Calculated properties

Q: What does HISS give for a stack of amorphous HfO2 on amorphous Al2O3 (interface 2) (remark: one small model of the interface; the same calculation in HSE06 missed its lab check)?
A: The VBM of a-HfO2 referenced to the VBM of a-Al2O3 is -0.17 eV and the conduction-band discontinuity ΔE_c, amorphous Al2O3 minus amorphous HfO2 is 0.32 eV.

Q: What does r²SCAN give for Ir substituting for Zr in amorphous Ni50Zr50 (sample mean, one value per site) (remark: a learned potential made the glass)?
A: The Ir Bader charge is -1.52 e, the Bader atomic volume of Ir is 22.8 Å^3, the magnetic moment on Ir is 0.0 μ_B and the shortest Ir–X distance (X = any atom) is 2.56 Å.

Task: estimate the r²SCAN result for the cobalt interstitial in monoclinic hafnium dioxide (spin-polarized, total moment 2 μB at charge state +3 and 1 μB at charge state +2) (remark: the host also self-traps holes; such barriers missed their lab check, and real ones can be far lower).
Answer: classical h⁺ capture barrier (CCD curve crossing, q_initial = +2) 0.01 eV and non-radiative hole-capture barrier by Marcus theory, starting from charge state +2 0.01 eV

Q: What does HSE give for interstitial O in non-crystalline InGaZnO4 (at a site where it rests at charge 0 as a peroxide ion, with O bonded to Ga at 1.88 Å, Zn at 1.98 Å, and O bonded to Zn at 2.02 Å, In at 2.45 Å, Fermi level at the conduction band minimum, against ½O2) (remark: a learned potential made the glass; not checked against measurements, and a related check on crystals missed; one site in one model; includes a lasting rearrangement of the glass)?
A: The defect formation energy E^f[X^q] for q = -2 is -1.44 eV.

Task: estimate the r2SCAN+rVV10 result for the etch step (*O)3Si(SH) + H2O(g) → (*O)2Si(OH)(SH) + *OH (H2O breaking the Si-O back bond) on single-silanol-terminated (101) surface of α-cristobalite SiO2 with a hydroxyl density of 4.9 nm⁻² (computational cell spanning 1.63 nm² in the surface plane).
Answer: Si-O distance at the transition state (a bond that the reaction forms) 1.82 Å, O-H distance at the transition state (a bond that the reaction forms) 1.05 Å, scissile O–H bond length in the transition structure 1.44 Å, scissile Si–O bond length in the transition structure 1.85 Å and lower bound for the imaginary wavenumber at the transition state 246 cm^-1

Q: What does LC-ωPBE-D3(BJ)/SMD//B3LYP-D4 with no outer waters give for the aqueous-phase ligand exchange [Zn(H2O)6]²⁺ + CH3O3S⁻ → [Zn(CH3O3S)(H2O)5]⁺ + H2O (ligand, in any protonation state: methanesulfonate) (remark: the same calculation in ωB97M-V/SMD missed its lab check; the method's mean absolute error on like measurements is 8.8 log units)?
A: The log10 K_assoc at T = 25 °C is 1.4.

Task: estimate the r²SCAN result for an O atom (bonded to 2 In, 1 Ga and 1 Zn; to 1 In, 1 Ga and 1 Zn without the defect; 3.11 Å from the defect) at interstitial H (charge -1; as a hydroxyl; nearest metals Zn at 2.3 Å, Ga at 2.4 Å, Zn at 2.9 Å, In at 2.9 Å and Ga at 3.0 Å) in a-In–Ga–Zn–O with cation ratio In:Ga:Zn = 1:2:1 (remark: such values missed their lab check; a learned potential made the glass; metals trap two of the electrons, and in HSE06 such forms are almost never as stable as charge +1; includes a lasting rearrangement of the glass).
Answer: ¹⁷O quadrupolar coupling constant C_Q 3.96 MHz and electric field gradient asymmetry parameter 0.46

Task: estimate the HSE result for the lithium interstitial in diamond (carbon) (in the q = -1 charge state) (remark: from a small supercell, whose images affect the defect strongly).
Answer: on-site spring constant k_min of lithium in the most compliant direction 18.5 eV/Å², on-site force constant of Li along the intermediate principal axis 20.6 eV/Å² and largest eigenvalue of the on-site force-constant matrix of Li 38.4 eV/Å²

Task: estimate the rev-vdW-DF2 result for a single magnesium solute atom on a substitutional site 3.0 Å below the (100) surface of molybdenum (remark: this method missed its lab check on pure metals; reference state: run without spin, though it may be magnetic).
Answer: ΔE_seg (this site minus the equivalent site at 4.6 Å depth) -0.57 eV

Q: What does r2SCAN + a Boltzmann size-effect model give for tetragonal Co2HfSi2 [I4/mmm, tetragonal] ((001) surface orientation, in-plane transport direction orthogonal to [100], no grain boundaries, purely diffuse surface scattering) (remark: not checked against measurements; its bulk resistivity comes from a calculation that missed its lab check)?
A: The square-wire resistivity at 295 K and 5 nm linewidth is 54.6 uOhm cm, the square-wire resistivity at 295 K and 10 nm linewidth is 36.7 uOhm cm and the square-wire resistivity at 295 K and 20 nm linewidth is 27.1 uOhm cm.

Task: estimate the rev-vdW-DF2 on r2SCAN+rVV10 geometries result for one Zn atom on free-standing monolayer h-BN with a four-atom hole (one N and its three neighbours) whose 6 rim atoms each carry one H (remark: not checked against measurements).
Answer: E_b for penetration through the sheet, from the landing site 1.67 eV

Q: What does r2SCAN+rVV10 give for a coherently strained Ti film on bare TaC(100)?
A: The lattice mismatch strain of the film against bcc (100) at the same volume per atom (positive if the film is stretched) is -3.1 %.